Calculated properties

Cl substituting for Ti at the coincidence interface of C54 TiSi2(001) with Si-terminated 3C-SiC(111), one solute atom per 0.59 nm², matched at 3:7 surface cells, rotated by 10.7°, SiC strained by 1.6% and 1%, with a the shortest axis and c the longest by r2SCAN (remark: not checked against measurements; an idealized interface, with no sites tried inside the SiC; the two sides sheared, so it depends on the coverage) → free surface segregation energy, bulk TiSi<sub>2</sub> substitutional site → TiSi<sub>2</sub> fracture surface (negative when surface-bound) -6.02 eV